DFT results

At the DFT (r2SCAN) level, Rh1 S8 V4 (P1̄, triclinic) shows a heat of formation of -1.06 eV per atom.

At the DFT (r2SCAN) level, Ge1 Mn4 Pb1 (P4/nmm, tetragonal) shows a heat of formation of 0.03 eV per atom.

According to r²SCAN+D4, Sb4Te (C2/m) has a heat of formation of -0.01 eV per atom.

At the DFT (r2SCAN) level, In1 O6 W3 (P1̄, triclinic) shows a heat of formation of -1.73 eV per atom.

At the DFT (r2SCAN) level, Al1 H1 N4 Th1 Y2 (I4/mcm, tetragonal) shows a heat of formation of -1.61 eV per atom.

At the DFT (r2SCAN) level, HgCdZn2Ti9N8 (P2/m) shows a heat of formation of -1.51 eV per atom.

At the r²SCAN+rVV10 level, Ge1 Ni1 Zr1 (P6̄2m, hexagonal) shows a heat of formation of -0.78 eV per atom.

At the r²SCANh level, Cd15 Ge16 N32 Sn1 (P1, triclinic) shows a heat of formation of -0.08 eV per atom.